amorphous indium gallium zinc oxide with an atomic ratio of In:Ga:Zn = 1:1:4, O atom (bonded to 4 Zn; 3.06 Å from the defect) at an O vacancy holding one H (charge +1; as H on metal; the missing O was bonded to 1 In and 2 Zn; nearest metals Zn at 1.8 Å, In at 2.0 Å, Zn at 3.0 Å, Zn at 3.1 Å and Ga at 3.1 Å) by HSE06 on r²SCAN geometries (remark: such values missed their lab check; a learned potential made the glass) → quadrupole coupling C_Q of ¹⁷O 3.35 MHz
cubic RuAl in Pm3̄m, cubic, randomly located ruthenium vacancy defects (V_Ru), c = 2.8/100 per lattice site, or 6% relative to Ru sites only by GGA-PBEsol → root-mean-square displacement of the atoms from their lattice sites 0.02 Å, largest principal strain against the perfect crystal at equal volume (in any cell, uncertain by up to 2 points) 0.1 %
complexation reaction [NbOF₃(H₂O)₂] + HF ⇌ [NbF₄(OH)(H₂O)] + H₂O in aqueous medium by r²SCAN-D4/SMD//B3LYP-D4 with 12 explicit outer waters (remark: not checked against measurements, and ωB97M-V/SMD's mean absolute error on binding constants is 1.8 log units; a species often fell apart among outer waters) → log10 of the equilibrium constant at 25 °C 0.7
cubic NiAl in Pm3̄m, cubic, [111] tensile test at a constant confining pressure of 4 GPa, other stresses relaxed, stress and strain measured from the hydrostatically compressed state by GGA-PBEsol (remark: not checked against measurements; in r2SCAN an instability sets in before the peak) → ideal tensile strength (first peak of the true stress) 26.0 GPa, engineering tensile strain at the peak stress 25 %
gas-phase reaction Ru(acnac)2 → Ru(acnac) + acnac, acnac: 4-methylamino-3-penten-2-onato by a collision-limit estimate on r²SCAN-D4//PBE0-D3(BJ) (remark: not checked against measurements) → log10 of an upper bound on the high-pressure rate constant in s⁻¹ (200 °C) -26.4, log10 of an upper bound on the high-pressure rate constant in s⁻¹ (300 °C) -18.0, log10 of an upper bound on the high-pressure rate constant in s⁻¹ (400 °C) -12.1
gallium zinc oxide (amorphous, 1 Ga per 2 Zn), O atom (bonded to 1 Ga and 3 Zn at 1.92 to 2.39 Å), pristine structure from quench run 1 by LAK on r²SCAN geometries (remark: such values missed their lab check; a learned potential made the glass) → quadrupole coupling C_Q of ¹⁷O -2.85 MHz
amorphous HfO2 with 6.7 OH per nm², reaction [C4H9S]* + HfCp(NMe2)3 → NMe2* + [C4H9S]Hf(C5H5)(NMe2)2 (HfCp(NMe2)3 = (cyclopentadienyl)tris(dimethylamido)hafnium) at a full inhibitor layer of butanethiol (bound by BuSH + OH* → C4H9S* + H2O; 3.3 per nm²), less one molecule per cell,, 1.19 nm² cell, gas at 10 Pa by transition-state theory on HSE06-D3(BJ)//r²SCAN+rVV10 (remark: not checked against measurements; from a constrained structure, not a true saddle; one patch of a glass that a learned potential made; the constraint may raise the top; the products lie above the transition state; with estimated vibrations) → log10 of the rate constant of the reaction from the adsorbed state in s⁻¹ (250 °C) -1.5
AB-type thermal ALD of Mo on the Mo(110) surface (A = MoO₂(acac)2, B = CH₃CH₂OH), doses: 10 Pa for 2 s then 100 Pa for 10 s, with 5 s purges, acac: acetylacetonate by a mean-field microkinetic model on r²SCAN+rVV10//rev-vdW-DF2 (worse than guessing on published processes) (remark: this model missed its lab check; the model has no sink for the precursor's carbon, so any that stays limits growth; no growth of Mo, with solid C favoured; that may be false, as this functional puts deposition too far uphill) → net Mo growth per cycle (200 °C) 0.00 atoms/nm², net Mo growth per cycle (300 °C) 0.00 atoms/nm², net Mo growth per cycle (400 °C) 0.00 atoms/nm²
H-passivated Si(100)-2×1 with each dimer atom bonded to one H, reaction SiMe3(NMe2) → SiMe3* + NMe2* (opening one of the surface's Si-Si bonds; SiMe3(NMe2) = (dimethylamino)trimethylsilane), in-plane cell area 1.18 nm² by optB88-vdW//r²SCAN+rVV10 (remark: r2SCAN+rVV10 missed its lab check on barriers) → activation barrier (from the adsorbed state) 1.95 eV, transition-state energy (relative to the separated reactants) 1.34 eV
Br substitutional at the Se site of freestanding single-layer 2H-WSe₂ by HSE06 (remark: a lower bound, as the guest's own compounds aren't counted; not checked against measurements) → formation energy when neutral (W-rich, with Br from solid Br) 0.96 eV, formation energy when neutral (Se-rich, with Br from solid Br) 1.94 eV
gaseous Ir(C5Me5)(cod), name: (1,5-cyclooctadiene)(pentamethylcyclopentadienyl)iridium by ωB97M-V//ωB97X-D3(BJ) → change in the cation's energy on relaxing from the neutral's geometry -0.49 eV
free-standing (010) slab of monoclinic (P21/c) Hf₀.₅Zr₀.₅O₂ with 6 cation layers, Hf and Zr on alternating planes, each surface covered with 1 HF per 27 Å² cell by LDA on r²SCAN+rVV10 geometries (remark: not checked against measurements; sensitive to the arrangement of H) → magnitude of the difference between its faces' vacuum levels 0.00 eV
clean (1̄11) face of ZrO₂ in the monoclinic phase, reacted HCOOH (split into CHO2 (on Zr) and H (on O)), 0.75 nm⁻² coverage by r²SCAN on r²SCAN+rVV10 geometries (remark: other products may be lower) → shift of the vacuum level by the adsorbate (relative to the adsorbate-free surface) -0.23 eV
Σ13 (510)[001] symmetric tilt grain boundary in C11b MoSi2 by r²SCAN (remark: not checked against measurements) → grain boundary energy 1.698 J/m², excess volume per area 0.20 Å
the Si vacancy on Ni/Si-terminated fluorite NiSi2(331), ideal cut, lowest-energy termination by r²SCAN (remark: this method missed its lab check on pure metals' adatoms; this ideal face wouldn't be stable in equilibrium) → migration barrier (along [-110]) 1.00 eV, migration barrier (across [-110]) 1.74 eV
gaseous CH3CHNHCHNCH(CH3)2 by ωB97M-V//ωB97X-D3(BJ) (remark: not checked against measurements) → adiabatic ionization energy 5.70 eV
a-SiO₂ with an OH site density of 4.1 sites/nm², reaction [C2H3O2]* + HfCp2Me2 → Me* + [C2H3O2]Hf(C5H5)2Me (HfCp2Me2 = bis(cyclopentadienyl)dimethylhafnium) at a full inhibitor layer of acetic acid (bound by AcOH + OH* → C2H3O2* + H2O; 3.4 per nm²), 1.45 nm² slab cell, gas phase at 10 Pa by transition-state theory on optB88-vdW//r²SCAN+rVV10 (remark: not checked against measurements; a higher saddle may lie on the way; an unconfirmed saddle; one patch of a glass that a learned potential made; the slab has a lower form; with estimated vibrations) → Arrhenius activation energy of the reaction from the adsorbed state (250 °C) 1.14 eV, log10 of the rate constant of the reaction from the adsorbed state in s⁻¹ (250 °C) 1.0, log10 of the reverse rate constant in s⁻¹ (250 °C) -7.0, log10 of the reaction probability per collision (250 °C) -8.1
gas-phase ligand exchange Cu(Me-amd) + SiH3N(CH3)2 → Cu(N(CH3)2) + SiH3N(C(CH3)(NCH3))(CH3), Me-amd: N,N'-dimethylacetamidinate by transition-state theory with Eckart tunneling on PBE0-D3(BJ)//ωB97X-D3(BJ) (remark: not checked against measurements; in ωB97M-V at 300 °C it's limited by the products' separation, so only an upper bound; overstated, as the saddle lies below the reactants) → log10 of the rate constant in cm³ molecule⁻¹ s⁻¹ (100 °C, high-pressure limit) -19.4, log10 of the rate constant in cm³ molecule⁻¹ s⁻¹ (200 °C, high-pressure limit) -17.3, log10 of the rate constant in cm³ molecule⁻¹ s⁻¹ (300 °C, high-pressure limit) -16.0, log10 of the rate constant in cm³ molecule⁻¹ s⁻¹ (400 °C, high-pressure limit) -15.1
amorphous indium gallium zinc oxide with an atomic ratio of In:Ga:Zn = 1:2:1, O atom (bonded to 2 Ga and 1 Zn; 3.72 Å from the defect) at an O vacancy holding two H (charge +2; as one H on metal and a hydroxyl; the missing O was bonded to 2 In, 1 Ga and 1 Zn; nearest metals Zn at 2.0 Å, Ga at 2.1 Å, In at 2.5 Å, In at 2.9 Å and Ga at 3.2 Å) by r²SCAN (remark: such values missed their lab check; a learned potential made the glass) → quadrupole coupling C_Q of ¹⁷O 5.49 MHz, field-gradient asymmetry η 0.52
gaseous WClBr2⁺, triplet, cation of: dibromochlorotungsten by ωB97M-V//ωB97X-D3(BJ) (remark: the singlet is spin-contaminated, so the true gap may differ much; a ground state's spin is unsure) → electronic energy of the singlet relative to the triplet 0.04 eV
V_O + 2 Cl near the a-HfO₂/a-In₂O₃ interface, z = 0.6 Å into amorphous In₂O₃, with z = 0 at interface 1 by r²SCAN (remark: one site in one model; shallow levels aren't counted; includes a wider rearrangement of the stack) → stable charge with the Fermi level at the VBM of amorphous In2O3 2 e, stable charge with the Fermi level at the CBM of amorphous In2O3 0.00 e
cubic Al in Fm3̄m, cubic, Bi substituting for Al at an intrinsic stacking fault (ISF) on (111) by r²SCAN (VASP) → Bader charge of Bi (on the site nearest the fault plane) -1.1 e, shortest Bi-Al distance (on the site nearest the fault plane) 2.938 Å, displacement of Bi off its site (on the site nearest the fault plane) 0.02 Å, Bader charge of Bi (far from the fault) -1.1 e, shortest Bi-Al distance (far from the fault) 2.937 Å, displacement of Bi off its site (far from the fault) 0.00 Å
monoclinic InGaZnO₄ in P2/m, monoclinic, complex of an In monovacancy and Zn-site Li, cation-ordered model, 6-fold O-coordinated In site, mean neighbour distance 2.19 Å, spin moment 2 μB at charge -2 and 1 μB at charge -3 by HSE06 (remark: one charge is never the lowest (negative U); the pair isn't bound at some charges; such values missed their lab check) → effective phonon energy (charge -2, along the -2/-3 configuration coordinate) 27 meV, relaxation energy (charge -3, from the geometry of charge -2) 1.22 eV, Huang Rhys factor (charge -3, from the geometry of charge -2) 33, effective phonon energy (charge -3, along the -2/-3 configuration coordinate) 32 meV
B-Ta₂O₅, Ta-site Ba by r²SCAN (remark: the spin is unsure; this charge state isn't settled) → local moment on the Ba atom (charge 0, in its PAW sphere) 0.00 μB
Si(OEt)4 adsorbed on bare Co(0001), non-dissociative adsorption, θ = 0.68 nm⁻² by rev-vdW-DF2 → shortest bond from adsorbate O to surface Co 2.27 Å
r-TiO₂ (rutile phase), monodomain epitaxial (001) film, misfit strain -2%, P42/mnm symmetry, a ≤ b in the ideal rutile setting, at 0 K and constant strain by r²SCAN+rVV10 with PBEsol's Born charges and ε∞ (remark: this method missed its lab check; undoped rutile TiO2 comes out much too soft) → mean static permittivity 200, static permittivity normal to the film 265, static permittivity along a 167, static permittivity along b 167, static permittivity along c 265
sinoite (Si₂ON₂), Si-site Be by r²SCAN → Bader charge of the Be atom (defect charge 0) 1.75 e, Bader charge of the Be atom (defect charge -2) 1.75 e
gas-phase dissociative electron attachment e⁻ + nBuOH → nBu + OH⁻, parent molecule: 1-butanol by PBE0-D3(BJ)//ωB97X-D3(BJ) (remark: not checked against measurements) → thermochemical threshold energy at 0 K 2.27 eV
reaction SiHF₂(SiH₃) + H₂O₂ → H₂O + SiF₂(OH)(SiH₃) in aqueous solution, undissociated solutes at 1 mol L⁻¹ in pure water, no explicit solvent molecules by ωB97M-V/SMD//B3LYP-D4 (remark: checked against only a few measurements) → Gibbs energy of reaction at 25 °C -455.0 kJ/mol, electronic energy of reaction -470.7 kJ/mol
clean α-Al₂O₃(0001), C atom (bonded to 3 H and O) of intact adsorbed MeOH, 0.73 nm⁻² coverage by HSE06 ΔSCF on r²SCAN+rVV10 geometries (remark: not checked against measurements) → core-level C 1s binding-energy shift (relative to C bonded to 3 H and O in gaseous MeOH) 0.30 eV
the gas-phase reaction YCl → Y + Cl by PBE0-D3(BJ) (remark: not checked against measurements) → bond dissociation enthalpy at 298 K 503.0 kJ/mol, reaction entropy at 298 K and 1 bar 100 J/(mol K)
gaseous MoO2Cl(OMe)⁺, doublet, cation of: chloro(methoxo)dioxomolybdenum by ωB97X-D3(BJ) → largest O-Mo-O angle 107 degrees